Computed values

Q: What does HSE06 hybrid DFT give for SnZnSSe (P3m1) (remark: doubtful: it includes the strain energy of another functional's geometry)?
A: The formation enthalpy is -0.54 eV/atom.

Q: What does DFT (PBEsol) give for the (110) surface of CsCl-type cesium hydride (15.8 Å thick film)?
A: The ionization potential (IP) is 2.84 eV.

Q: What does r2SCAN+D3(BJ)-ATM give for a neutral Sb-site vacancy (V_Sb) (next to 3 Al and 1 Ga) in Ga2AlSb3 (P63mc) (vs. pure elements, 36 atoms/cell)?
A: The E_form is 3.80 eV.

Task: estimate the DFT (PBEsol) result for the (10-11) surface of PdNi2 (P-3m1) (8.8 Å film).
Answer: work function Φ 4.88 eV

Task: estimate the r2SCAN meta-GGA result for Re substituting for Ni in L10 NiFe (P4/mmm) (1 in 16) (remark: doubtful).
Answer: substitution energy E_sub 1.47 eV

Task: estimate the r2SCAN meta-GGA result for the (11-20) surface of Mn2IrN (P-6m2) (4.0 Å thick film).
Answer: maximum spin magnetic moment on a single atom 3.411 Bohr magnetons

Q: What does DFT (PBEsol) give for the (001) surface of ScSe2 (C2/m) (5.2 Å thick film)?
A: The electron affinity (EA) is 4.25 eV.

Q: What does rev-vdW-DF2 give for Rh2B (Pnnm) (remark: doubtful: it includes the strain energy of another functional's geometry)?
A: The formation enthalpy is -0.25 eV/atom.

Q: What does OFR2 give for Y5GaAl4 (P4/mmm)?
A: The density of states within about 0.2 eV of the Fermi energy is 0.373 states/eV per atom.

Q: What does HISS give for the (11-20) surface of RbY2TlS4 (P-6m2) (10.0 Å thick film)?
A: The calculated VBM–CBM gap is 3.23 eV.

Task: estimate the r2SCAN+D3(BJ)-ATM result for In substituting for Zn in Sr2ZnSi2O7 (P-421m) (1 in 4).
Answer: substitution energy E_sub 2.45 eV

Q: What does r2SCAN meta-GGA give for a vanadium dopant on a Ti site (site 2 of 2) in TiSiC2 (R3m) (1 out of 8)?
A: The substitution energy E_sub is 0.82 eV.